Calculated properties

tetragonal Eu4 F1 Na5 O16 Si4 (space group I-4)
functional: r2SCAN meta-GGA
electron effective mass: 29.00 m_e

monoclinic Ba1 Ge1 Mg3 N4 (space group Cm)
functional: r2SCAN meta-GGA
electron effective mass: 0.44 m_e

monoclinic Bi2 O3 (space group P21/c)
functional: r2SCAN meta-GGA
electron effective mass: 1.30 m_e

trigonal Cl6 Mg1 Na1 Sn1 (space group P-31c)
functional: r2SCAN+rVV10
electron effective mass: 1.60 m_e

Pb2CdSnCl8 (space group P2/m)
functional: r2SCAN+rVV10
electron effective mass: 0.78 m_e

monoclinic Ag1 Br4 Cs1 Sr1 (space group P21/m)
functional: r2SCAN+rVV10
electron effective mass: 0.38 m_e

orthorhombic Bi3 O7 Ru1 (space group C2221)
functional: r2SCAN meta-GGA
electron effective mass: 0.71 m_e

monoclinic Al1 Li4 O6 Ru1 (space group C2)
functional: r2SCAN meta-GGA
electron effective mass: 6.50 m_e